First-principles data

formula & space group & system & functional & 3rd-order/2nd-order force ratio in percent for thermal displacements with classical statistics & percent of heat-carrying phonon scattering due to four-phonon processes & Wigner coherence term as a percentage of total κL \\
\hline
Pt₄Ti₂HfSb₄ & I4̄2m, no. 121 & T/K = 300 & r2SCAN meta-GGA & 15 & 3 & 1 \\
AcOCl & P4/nmm, no. 129 & T/K = 300 & r2SCAN meta-GGA & 14 & 9 & 2 \\
SnZrMnO₆ & P4₂nm, no. 102 & T/K = 300 & r2SCAN+U & 13 & 3 & 3 \\
Al2SeO6 & Pnnm & at 600 K & r2SCAN meta-GGA & 14 & 4 & 6 \\
Al₂CaBa₂P₄ & C2/m, no. 12 & T/K = 600 & r2SCAN+rVV10 & 26 & 12 & 9 \\
RhPtCa₂O₆ & C2/m, no. 12 & T/K = 300 & r2SCAN meta-GGA & 14 & 3 & 1 \\
Fr2VCl6 & I4/mmm & at 300 K & r2SCAN+U+rVV10 & 25 & 17 & 8 \\
W₂InAgO₈ & C2/c, no. 15 & T/K = 300 & r2SCAN meta-GGA & 14 & 8 & 10 \\
Gd2Hf2O5S2 & I4/mmm & at 300 K & r2SCAN meta-GGA & 14 & 6 & 4 \\
FeAl2Se3S & P1 & at 300 K & r2SCAN meta-GGA & 18 & 9 & 1 \\
Ti₅PtBa₆O₁₈ & P3m1, no. 156 & T/K = 300 & r2SCAN meta-GGA & 14 & 16 & 27 \\
tetragonal LaOCl & P4/nmm, no. 129 & T/K = 600 & r2SCAN meta-GGA & 19 & 14 & 8 \\
Ru₂CoBa₃O₉ & P3̄m1, no. 164 & T/K = 300 & r2SCAN+U & 17 & 4 & 7 \\
IrSbTe & P2₁3, no. 198 & T/K = 600 & r2SCAN meta-GGA & 17 & 8 & 1 \\
CrScLa₂S₆ & P2₁/c, no. 14 & T/K = 600 & r2SCAN meta-GGA & 24 & 11 & 24 \\
BiMnO(AsO4) & P-1 & at 600 K & r2SCAN+U & 22 & 13 & 25 \\